Simulation summary

BaPbZr2O6 (space group #25) (biaxially strained by -1.5% in the (010) plane) was studied in PET-OMat-S+D3(BJ) (machine-learned potential), where its volume equals 14.5 Å³/atom. Within r²SCAN, HfZr2N3 (space group #10) (biaxially strained by +0.75% in the (001) plane) is found to have a density of states within about 0.4 eV of the Fermi level of 0.312 states/eV per atom, an energy relative to the unstrained cell of 1.979 meV/atom and a mean in-plane stress, positive in tension of 3.428 GPa.